Relaxed structures from a DFT study of perovskite SrTiO3 with 4 Ca for Sr in 8 formula units; one quasi-random cell, (111) film clamped to the lattice of SrRuO3

They can include metastable forms, forms that only their symmetry keeps from distorting, and reference structures, such as a clean host or a free molecule. Many lattices were held, and may come from another functional. Learned potentials proposed many of the starting structures, and made any amorphous part.

A crystal, started in the perovskite structure (4 Ca, 24 O, 4 Sr and 8 Ti atoms), loosely relaxed in PBEsol while clamped as a (111) film:
40
Lattice="7.742 -0.0542 -0.0363 -0.0582 7.746 -0.0363 -0.0582 -0.0542 7.7639" pbc="T T T"
Sr 0.091 0.005 0.016
Sr 3.899 7.705 -0.027
Ca 3.674 3.847 0.091
Ca 7.621 3.793 0.082
O 3.848 1.975 1.597
O 5.814 3.841 1.572
O 3.816 5.737 1.594
O 1.962 -0.004 1.69
Ti 5.666 5.707 1.943
Ti 1.909 1.911 2.014
Ti 5.696 1.899 1.972
Ti 1.868 5.774 1.998
O -0.013 1.945 2.121
O -0.045 5.805 2.088
O 5.691 -0.027 2.173
O 1.968 3.864 2.199
O 2.21 1.667 3.846
O 5.493 2.183 3.816
O 5.485 5.478 3.799
O 2.144 6.05 3.827
Ca 3.877 -0.051 3.907
Sr -0.025 -0.025 3.868
Sr 7.554 3.802 3.873
Ca 3.668 3.809 4.05
O 5.539 -0.042 5.537
O 1.756 3.849 5.46
O -0.035 1.769 5.58
O -0.068 5.965 5.572
Ti 1.844 1.893 5.883
Ti 5.712 1.859 5.875
Ti 1.798 5.712 5.856
Ti 5.687 5.684 5.866
O 3.83 2.166 6.032
O 6.019 3.818 6.01
O 3.8 5.507 5.999
O 2.067 -0.019 6.052
O 5.967 1.623 7.702
O 1.632 2.213 7.721
O 1.61 5.448 7.702
O 5.902 5.984 7.685

A crystal, started in the perovskite structure (4 Ca, 24 O, 4 Sr and 8 Ti atoms), loosely relaxed in PBEsol while clamped as a (111) film:
40
Lattice="7.7416 -0.0416 -0.0404 -0.0585 7.7586 -0.0404 -0.0585 -0.0416 7.7598" pbc="T T T"
O 6.004 5.483 -0.058
Sr 3.888 0.049 0.047
O 2.285 2.175 -0.005
O 5.523 2.183 -0.028
O 1.715 5.507 -0.033
Sr -0.028 7.598 0
Ca 7.7 3.795 0.063
Ca 3.859 3.948 0.157
O 3.849 5.911 1.627
O 1.828 -0.019 1.738
O 5.97 -0.038 1.704
O 0.016 2.143 1.689
Ti 1.912 1.838 2.02
Ti 5.801 1.809 2.007
Ti 1.935 5.717 2.023
Ti 5.722 5.704 1.999
O -0.02 5.635 2.124
O 3.886 1.687 2.25
O 5.565 3.837 2.151
O 2.17 3.854 2.163
O 6.077 1.701 3.849
O 2.121 6.049 3.849
O 5.531 6.04 3.828
O 1.671 1.741 3.87
Ca 3.837 3.582 3.908
Sr -0.027 3.725 3.932
Sr -0.053 7.586 3.93
Ca 3.815 7.68 3.956
O 3.858 1.726 5.494
O 2.093 3.84 5.524
O 5.595 3.822 5.488
O -0.051 5.673 5.608
Ti 5.709 5.643 5.838
Ti 5.753 1.833 5.897
Ti 1.904 1.862 5.926
Ti 1.893 5.661 5.867
O 1.811 -0.017 6.033
O 5.905 -0.037 6.009
O 3.816 5.896 6.035
O -0.016 2.131 6.118

A crystal, started in the perovskite structure (4 Ca, 24 O, 4 Sr and 8 Ti atoms), relaxed in PBEsol while clamped as a (111) film:
40
Lattice="7.8159 -0.0585 -0.0787 0.0158 7.7416 -0.0787 0.0158 -0.0585 7.7214" pbc="T T T"
O 5.702 2.032 -0.069
Ca 7.416 3.785 -0.1
O 5.666 5.526 -0.1
O 2.387 5.734 -0.065
Sr 3.989 7.7 -0.113
Sr 0.089 0.052 0.014
O 2.34 1.877 -0.027
Ca 3.889 3.829 -0.049
O 0.13 5.469 1.621
O 6.207 7.634 1.644
O 0.139 2.17 1.672
Ti 1.937 5.733 1.823
Ti 5.79 1.857 1.924
Ti 1.965 1.973 1.888
O 2.444 3.8 1.906
Ti 5.825 5.779 1.861
O 1.853 7.652 1.864
O 5.694 3.766 2.01
O 4.013 1.548 2.135
O 4.035 5.987 2.152
O 6.231 1.723 3.791
O 1.864 1.868 3.837
Sr 7.78 3.757 3.761
Ca 3.878 3.981 3.797
O 1.86 5.661 3.799
O 6.258 5.761 3.754
Sr 0.062 7.699 3.799
Ca 3.568 7.679 3.759
O 4.043 5.962 5.389
O 4.018 1.52 5.505
O 5.711 3.737 5.539
Ti 5.839 5.747 5.648
Ti 5.796 1.829 5.678
O 2.452 3.771 5.72
O 1.865 7.625 5.703
Ti 1.971 1.945 5.799
Ti 1.948 5.704 5.767
O 6.215 7.604 5.818
O 0.148 2.132 6.027
O 0.144 5.437 6.019

A crystal, started in the perovskite structure (4 Ca, 24 O, 4 Sr and 8 Ti atoms), relaxed in r2SCAN+rVV10 while clamped as a (111) film:
40
Lattice="7.8313 -0.0655 -0.0813 0.012 7.7537 -0.0813 0.012 -0.0655 7.738" pbc="T T T"
O 5.707 2.03 -0.074
Ca 7.45 3.788 -0.103
O 5.687 5.549 -0.106
O 2.373 5.738 -0.069
Sr 3.988 7.704 -0.111
Sr 0.079 0.017 0.015
O 2.345 1.896 -0.029
Ca 3.906 3.828 -0.049
O 0.129 5.494 1.629
O 0.135 2.164 1.675
O 6.199 7.647 1.652
Ti 1.943 5.729 1.83
Ti 5.806 1.846 1.926
Ti 1.961 1.96 1.891
O 2.424 3.806 1.914
Ti 5.826 5.771 1.867
O 1.866 7.672 1.855
O 5.708 3.772 1.998
O 4.022 1.574 2.15
O 4.036 5.987 2.137
O 6.233 1.731 3.796
O 1.865 1.874 3.842
Sr 7.806 3.755 3.766
Ca 3.885 3.899 3.808
O 1.861 5.688 3.803
O 6.252 5.765 3.757
Sr 0.061 7.705 3.806
Ca 3.591 7.677 3.765
O 4.042 5.954 5.408
O 4.025 1.545 5.501
O 5.724 3.739 5.558
Ti 5.809 1.812 5.693
O 2.43 3.773 5.725
Ti 5.837 5.734 5.655
O 1.876 7.641 5.719
Ti 1.966 1.929 5.816
Ti 1.954 5.697 5.776
O 6.204 7.613 5.814
O 0.143 2.122 6.037
O 0.141 5.457 6.02

A crystal, started in the perovskite structure (4 Ca, 24 O, 4 Sr and 8 Ti atoms), relaxed in LDA while clamped as a (111) film:
40
Lattice="7.7281 -0.0616 -0.0737 -0.0004 7.6669 -0.0737 -0.0004 -0.0616 7.6548" pbc="T T T"
O 5.612 2.05 -0.065
Ca 7.33 3.746 -0.092
O 5.581 5.449 -0.095
O 2.342 5.711 -0.06
Sr 3.957 7.622 -0.107
Sr 0.117 0.025 0.013
O 2.307 1.832 -0.023
Ca 3.841 3.783 -0.039
O 0.102 5.42 1.608
O 6.112 7.565 1.608
O 0.113 2.151 1.654
Ti 1.914 5.666 1.817
Ti 5.731 1.828 1.906
Ti 1.94 1.94 1.875
O 2.413 3.767 1.865
Ti 5.748 5.706 1.853
O 1.806 7.587 1.887
O 5.612 3.735 2.023
O 3.952 1.533 2.126
O 3.961 5.935 2.14
Sr 7.667 3.715 3.736
O 6.17 5.726 3.728
Ca 3.512 7.601 3.733
O 6.151 1.686 3.762
O 1.829 1.892 3.806
Ca 3.806 3.908 3.772
O 1.815 5.577 3.77
Sr 0.046 7.622 3.768
O 3.962 5.907 5.345
O 3.95 1.506 5.455
O 5.625 3.704 5.466
Ti 5.73 1.797 5.636
Ti 5.755 5.671 5.607
O 1.812 7.558 5.626
O 2.415 3.736 5.703
Ti 1.918 5.636 5.718
Ti 1.938 1.91 5.752
O 6.112 7.534 5.801
O 0.115 2.111 5.981
O 0.108 5.385 5.973
